DFT results

C$_5$H$_5$NCl$_2$ in P2$_1$/m, No. 11 / r²SCAN+rVV10 shifted to the HSE06 gap / refractive index for 589 nm light polarised at an angle of 41° to the a-axis 1.57 / b-axis refractive index at 589 nm 1.90 / n(589 nm) at 30° from c 2.05
trigonal NpTlLiI₆ in P3̄1c / r²SCAN+U / Np magnetic moment 3.19 Bohr magnetons / I magnetic moment -0.05 Bohr magnetons
tetragonal CsAuI3 perovskite in I4/mmm / r²SCAN+rVV10 / effective mass of holes in the a–b plane 0.13 m0 / hole eff. mass (c direction) 2.3 m0
ReCaF$_6$ in R$\bar{3}$, No. 148 / r2SCAN meta-GGA / atomic volume 16 A^3/atom